Calculated properties

When the recoil ejection of Cu from the surface of surface obtained by adding 27.3 H atoms per nm² to bare Cu(111) (kick along the outward normal to Cu, 9 Cu-Cu and 4 Cu-H bonds to the surface, 0.98 Å below the highest atom, 0.66 nm² cell at 0 K) is calculated with r²SCAN, the mean Cu-Cu bond length between it and the surface before the kick is 2.65 Å, the mean Cu-H bond length between it and the substrate before the kick is 1.77 Å, the Bader partial charge on the recoil copper atom before it is kicked is 0.32 e, the pre-recoil average Bader net charge of the copper atoms bonded to it is 0.24 e and the pre-recoil average Bader net charge of the hydrogen atoms bonded to it is -0.25 e.